Relaxed structures from a DFT study of BCl3 adsorbed on bare β-Si3N4(10-10)

They can include metastable forms and reference structures, such as a clean host or a free molecule. Learned potentials proposed many of the starting structures, and made any amorphous part.

A slab (BCl3H12N48Si36), relaxed in r2SCAN+rVV10 with the first 48 atoms held:
100
Lattice="11.5584 0 0 -1.5723 11.451 0 0 0 27" pbc="T T F"
H 10.957 0.417 5
H 8.768 2.325 5
H 6.58 4.234 5
H 4.391 6.143 5
H 2.203 8.051 5
H 0.014 9.96 5
H 4.838 0.961 6.159
H 2.649 2.869 6.159
H 0.461 4.778 6.159
H 9.831 6.686 6.159
H 7.642 8.595 6.159
H 5.454 10.504 6.159
Si 10.872 0.317 6.477
Si 8.683 2.225 6.477
Si 6.495 4.134 6.477
Si 4.306 6.042 6.477
Si 2.118 7.951 6.477
Si -0.071 9.859 6.477
N 5.232 0.477 6.955
N 9.247 0.663 6.975
N 3.044 2.386 6.955
N 7.058 2.571 6.975
N 0.855 4.294 6.955
N 4.87 4.48 6.975
N 10.225 6.203 6.955
N 2.681 6.388 6.975
N 8.037 8.111 6.955
N 0.493 8.297 6.975
N 5.848 10.02 6.955
N 9.863 10.205 6.975
N 0.355 1.511 7.179
N 9.725 3.42 7.179
N 7.536 5.328 7.179
N 5.348 7.237 7.179
N 3.159 9.145 7.179
N 0.971 11.054 7.179
Si 1.998 1.187 7.629
Si -0.191 3.095 7.629
Si 9.18 5.003 7.629
Si 6.991 6.912 7.629
Si 4.803 8.82 7.629
Si 2.614 10.729 7.629
Si 6.138 1.516 7.997
Si 3.95 3.425 7.997
Si 1.761 5.333 7.997
Si -0.427 7.242 7.997
Si 8.943 9.15 7.997
Si 6.754 11.059 7.997
N 7.277 0.622 8.925
N 5.068 2.504 8.905
N 2.885 4.424 8.898
N 0.709 6.345 8.925
N 10.064 8.232 8.9
N 7.875 10.146 8.904
N -0.064 3.219 9.37
N 9.311 5.122 9.37
N 4.904 8.952 9.376
N 2.756 10.823 9.376
N 1.959 1.111 9.472
N 6.943 6.845 9.471
Si 10.598 4.397 10.34
Si 4.051 10.143 10.296
Si 3.456 0.508 10.414
Si 1.196 2.533 10.403
Si 8.456 6.281 10.403
Si 6.143 8.244 10.414
Si 3.029 4.563 10.637
Si 10.195 8.389 10.64
Si 7.351 0.696 10.679
Si 5.167 2.656 10.653
Si 0.797 6.434 10.685
Si 8.018 10.252 10.65
Si 5.892 5.643 10.782
Si -0.666 11.361 10.781
N 4.785 4.379 10.864
N 9.778 10.104 10.864
N 9.078 0.464 11.029
N 6.888 2.374 11.029
N 2.524 6.22 11.025
N 0.349 8.113 11.028
Si 10.154 1.677 11.23
Si 7.956 3.593 11.23
N 0.208 1.357 11.345
N 9.576 3.232 11.34
N 7.421 5.146 11.344
N 5.192 7.073 11.34
N 0.847 10.861 11.338
N 4.232 1.547 11.372
N 2.117 3.438 11.363
N -0.156 5.323 11.388
N 9.222 7.316 11.367
N 7.066 9.159 11.369
N 4.827 11.039 11.382
Si 3.581 7.28 11.703
Si 1.27 9.294 11.701
N 3.016 8.964 11.801
B 3.191 9.165 13.331
Cl 3.579 7.253 13.902
Cl 1.256 9.291 13.905
Cl 4.176 10.278 14.192

A slab (BCl3H12N48Si36), relaxed in r2SCAN+rVV10 with the first 48 atoms held:
100
Lattice="11.5584 0 0 -1.5723 11.451 0 0 0 27" pbc="T T F"
H 10.957 0.417 5
H 8.768 2.325 5
H 6.58 4.234 5
H 4.391 6.143 5
H 2.203 8.051 5
H 0.014 9.96 5
H 4.838 0.961 6.159
H 2.649 2.869 6.159
H 0.461 4.778 6.159
H 9.831 6.686 6.159
H 7.642 8.595 6.159
H 5.454 10.504 6.159
Si 10.872 0.317 6.477
Si 8.683 2.225 6.477
Si 6.495 4.134 6.477
Si 4.306 6.042 6.477
Si 2.118 7.951 6.477
Si -0.071 9.859 6.477
N 5.232 0.477 6.955
N 9.247 0.663 6.975
N 3.044 2.386 6.955
N 7.058 2.571 6.975
N 0.855 4.294 6.955
N 4.87 4.48 6.975
N 10.225 6.203 6.955
N 2.681 6.388 6.975
N 8.037 8.111 6.955
N 0.493 8.297 6.975
N 5.848 10.02 6.955
N 9.863 10.205 6.975
N 0.355 1.511 7.179
N 9.725 3.42 7.179
N 7.536 5.328 7.179
N 5.348 7.237 7.179
N 3.159 9.145 7.179
N 0.971 11.054 7.179
Si 1.998 1.187 7.629
Si -0.191 3.095 7.629
Si 9.18 5.003 7.629
Si 6.991 6.912 7.629
Si 4.803 8.82 7.629
Si 2.614 10.729 7.629
Si 6.138 1.516 7.997
Si 3.95 3.425 7.997
Si 1.761 5.333 7.997
Si -0.427 7.242 7.997
Si 8.943 9.15 7.997
Si 6.754 11.059 7.997
N 7.277 0.607 8.905
N 5.071 2.524 8.904
N 2.896 4.421 8.904
N 0.686 6.332 8.905
N 10.076 8.236 8.903
N 7.869 10.149 8.907
N 2.791 10.908 9.343
N -0.038 3.24 9.362
N 7.14 7.06 9.362
N 1.972 1.13 9.473
N 9.153 4.951 9.472
N 4.776 8.77 9.468
Si 3.464 0.536 10.394
Si 1.201 2.531 10.401
Si 10.651 4.377 10.399
Si 8.381 6.355 10.399
Si 6.268 8.197 10.398
Si 3.984 10.17 10.386
Si 5.213 2.644 10.647
Si 3.002 4.577 10.649
Si 7.38 0.75 10.651
Si 0.835 6.476 10.653
Si 10.203 8.388 10.65
Si 8.024 10.275 10.654
Si 8.081 3.728 10.825
Si 3.698 7.559 10.81
Si -0.658 11.354 10.825
N 6.972 2.47 10.875
N 2.596 6.295 10.868
N 9.782 10.105 10.872
N 9.098 0.487 11.016
N 4.721 4.308 11.012
N 0.348 8.128 11.026
Si 10.163 1.69 11.291
Si 5.781 5.515 11.286
N 3.014 9.011 11.338
N 0.221 1.36 11.358
N 4.262 1.548 11.369
N 9.618 3.248 11.357
N 2.07 3.471 11.378
N 7.398 5.184 11.359
N -0.103 5.368 11.379
N 5.234 7.071 11.353
N 9.248 7.294 11.376
N 7.069 9.187 11.384
N 0.872 10.87 11.353
N 4.863 11.099 11.376
Si 1.38 9.292 11.562
Cl 1.383 8.981 13.924
Cl 4.425 0.155 14.155
B 2.96 9.919 14.233
Cl 4.347 8.986 14.594

A slab (BCl3H12N48Si36), relaxed in r2SCAN+rVV10 with the first 48 atoms held:
100
Lattice="11.5584 0 0 -1.5723 11.451 0 0 0 27" pbc="T T F"
H 10.957 0.417 5
H 8.768 2.325 5
H 6.58 4.234 5
H 4.391 6.143 5
H 2.203 8.051 5
H 0.014 9.96 5
H 4.838 0.961 6.159
H 2.649 2.869 6.159
H 0.461 4.778 6.159
H 9.831 6.686 6.159
H 7.642 8.595 6.159
H 5.454 10.504 6.159
Si 10.872 0.317 6.477
Si 8.683 2.225 6.477
Si 6.495 4.134 6.477
Si 4.306 6.042 6.477
Si 2.118 7.951 6.477
Si -0.071 9.859 6.477
N 5.232 0.477 6.955
N 9.247 0.663 6.975
N 3.044 2.386 6.955
N 7.058 2.571 6.975
N 0.855 4.294 6.955
N 4.87 4.48 6.975
N 10.225 6.203 6.955
N 2.681 6.388 6.975
N 8.037 8.111 6.955
N 0.493 8.297 6.975
N 5.848 10.02 6.955
N 9.863 10.205 6.975
N 0.355 1.511 7.179
N 9.725 3.42 7.179
N 7.536 5.328 7.179
N 5.348 7.237 7.179
N 3.159 9.145 7.179
N 0.971 11.054 7.179
Si 1.998 1.187 7.629
Si -0.191 3.095 7.629
Si 9.18 5.003 7.629
Si 6.991 6.912 7.629
Si 4.803 8.82 7.629
Si 2.614 10.729 7.629
Si 6.138 1.516 7.997
Si 3.95 3.425 7.997
Si 1.761 5.333 7.997
Si -0.427 7.242 7.997
Si 8.943 9.15 7.997
Si 6.754 11.059 7.997
N 7.241 0.571 8.933
N 5.07 2.526 8.902
N 2.898 4.432 8.923
N 0.687 6.324 8.92
N 10.065 8.225 8.904
N 7.883 10.159 8.905
N 2.816 10.906 9.347
N 2 1.141 9.449
N -0.043 3.223 9.357
N 7.106 7.047 9.367
N 4.919 8.939 9.384
N 9.124 4.926 9.476
Si 6.215 8.213 10.35
Si 3.939 10.043 10.312
Si 3.44 0.497 10.402
Si 1.188 2.476 10.378
Si 10.636 4.343 10.395
Si 8.357 6.355 10.402
Si 7.412 0.805 10.625
Si 5.197 2.624 10.645
Si 8.014 10.238 10.648
Si 2.965 4.509 10.682
Si 0.77 6.468 10.687
Si 10.213 8.364 10.662
N 6.966 2.476 10.845
Si 8.082 3.737 10.795
N 9.751 10.065 10.905
Si -0.68 11.293 10.885
N 9.08 0.461 10.998
N 4.695 4.276 11.036
N 2.505 6.187 11.035
N 0.343 8.122 11.018
Si 3.56 7.423 11.207
N 0.194 1.319 11.335
Si 10.144 1.662 11.31
N 9.597 3.215 11.342
N 7.374 5.173 11.348
Si 5.76 5.492 11.257
N 5.187 7.053 11.328
N 2.974 8.969 11.311
N 0.862 10.834 11.326
N 4.347 1.446 11.359
N 2.072 3.365 11.387
N -0.154 5.336 11.388
N 9.216 7.296 11.373
N 6.999 9.197 11.371
N 4.866 11.055 11.398
Si 1.316 9.257 11.804
B 5.057 10.928 12.798
Cl 7.385 0.834 13.685
Cl 1.183 9.047 13.823
Cl 4.62 9.582 13.827

A slab (H12N48Si36), relaxed in r2SCAN+rVV10 with the first 48 atoms held:
96
Lattice="11.5584 0 0 -1.5723 11.451 0 0 0 23" pbc="T T F"
H 10.957 0.417 5
H 8.768 2.325 5
H 6.58 4.234 5
H 4.391 6.143 5
H 2.203 8.051 5
H 0.014 9.96 5
H 4.838 0.961 6.159
H 2.649 2.869 6.159
H 0.461 4.778 6.159
H 9.831 6.686 6.159
H 7.642 8.595 6.159
H 5.454 10.504 6.159
Si 10.872 0.317 6.477
Si 8.683 2.225 6.477
Si 6.495 4.134 6.477
Si 4.306 6.042 6.477
Si 2.118 7.951 6.477
Si -0.071 9.859 6.477
N 5.232 0.477 6.955
N 9.247 0.663 6.975
N 3.044 2.386 6.955
N 7.058 2.571 6.975
N 0.855 4.294 6.955
N 4.87 4.48 6.975
N 10.225 6.203 6.955
N 2.681 6.388 6.975
N 8.037 8.111 6.955
N 0.493 8.297 6.975
N 5.848 10.02 6.955
N 9.863 10.205 6.975
N 0.355 1.511 7.179
N 9.725 3.42 7.179
N 7.536 5.328 7.179
N 5.348 7.237 7.179
N 3.159 9.145 7.179
N 0.971 11.054 7.179
Si 1.998 1.187 7.629
Si -0.191 3.095 7.629
Si 9.18 5.003 7.629
Si 6.991 6.912 7.629
Si 4.803 8.82 7.629
Si 2.614 10.729 7.629
Si 6.138 1.516 7.997
Si 3.95 3.425 7.997
Si 1.761 5.333 7.997
Si -0.427 7.242 7.997
Si 8.943 9.15 7.997
Si 6.754 11.059 7.997
N 7.277 0.622 8.926
N 5.069 2.506 8.905
N 2.885 4.424 8.904
N 0.712 6.347 8.926
N 10.063 8.232 8.905
N 7.878 10.149 8.904
N -0.071 3.214 9.37
N 9.307 5.116 9.369
N 4.923 8.94 9.37
N 2.742 10.842 9.37
N 1.954 1.115 9.472
N 6.947 6.84 9.472
Si 10.583 4.38 10.342
Si 4.018 10.106 10.342
Si 3.458 0.542 10.403
Si 1.183 2.525 10.404
Si 8.451 6.267 10.403
Si 6.176 8.25 10.404
Si 7.339 0.681 10.685
Si 5.173 2.655 10.654
Si 3.025 4.532 10.651
Si 0.773 6.407 10.685
Si 10.166 8.381 10.654
Si 8.018 10.258 10.651
Si 5.888 5.63 10.813
Si -0.678 11.356 10.813
N 4.781 4.373 10.869
N 9.774 10.099 10.869
N 9.072 0.46 11.032
N 6.885 2.367 11.031
N 2.507 6.185 11.033
N 0.319 8.093 11.032
Si 10.144 1.668 11.256
N 9.569 3.224 11.349
Si 7.948 3.582 11.255
Si 3.579 7.393 11.256
N 3.004 8.95 11.349
Si 1.383 9.308 11.254
N 0.2 1.354 11.357
N 4.22 1.569 11.377
N 2.096 3.424 11.373
N 7.419 5.139 11.355
N -0.173 5.304 11.394
N 5.194 7.079 11.357
N 9.213 7.294 11.376
N 7.09 9.149 11.373
N 0.853 10.864 11.355
N 4.821 11.03 11.394
